amorphous SiO2 with 4.1 OH per nm², band of the O-H stretch of OH bonded to Hf (the higher in wavenumber of 2 such; one mode per cell) at the reacting site after the step O-H* + O-Hf(OH)3* → (O)2Hf(OH)2* + H2O (earlier: HfCl4 binds at O-H and loses Cl as HCl, then H2O replaces the grafted group's Cl with OH, releasing HCl (three times)), 1.5 nm² cell
functional: PBEsol
remark: not checked against measurements; one small patch, and a learned potential made the glass; the product may have lower forms; rough, from few k-points
IR band intensity per simulation cell (sum over both field directions parallel to the surface): 12 km/mol